First-principles data

| Formula | Case | Method | Result |
|---|---|---|---|
| complex of MoHCl3 with AlH2Cl formed when MoCl4 and AlH3 exchange ligands in the gas phase | S = 1 | ωB97X-D3(BJ) | r_Al–Cl (bond formed during the reaction) 2.10 Å; Al–Cl Mayer BO (bond made in the reaction) 1.18 |
| wurtzite AlN with Zn on 25% of the cation sites and Zr on 25% of the cation sites | stress-free, one quasi-random Al24Zn12Zr12N48 cell | r2SCAN+rVV10 | average Bader charge of Al 2.49 e; average Bader charge of Zn 1.09 e; average Bader charge of Zr 2.30 e; average Bader charge of N -2.09 e |